Computed values

Within PBEsol, rhombohedral CoPd2Pt (space group R3m, #160) is found to have a lattice constant a of 2.703 Å, a lattice constant c of 26.19 Å, a density of 14.03 g/cm³, a mean distance to the nearest neighbour of 2.607 Å and a mean distance from Pt to its 12 nearest neighbours of 2.700 Å.
Within HSE06, Cs2PdSe2 (space group Immm) is found to have a lattice constant a of 3.858 Å, a lattice constant b of 7.908 Å, a lattice constant c of 10.75 Å, a density of 5.370 g/cm³, a mean distance to the nearest neighbour of 2.974 Å and a mean distance from Cs to its 17 nearest neighbours of 4.046 Å.